{"formula": "SiH4 adsorbed on the hydroxylated (010) surface of β-Ga2O3 bearing 5.8 terminal OH/nm² and 5.8 bridging OH/nm²", "case": "adsorbed without dissociation, 0.73/nm²", "xc": "r2SCAN+rVV10", "closest-contact distance between adsorbate H and surface Ga atoms not bonded to each other [Å]": 2.42, "largest-magnitude change in Si-H bond length on adsorption (signed) [Å]": 0.008}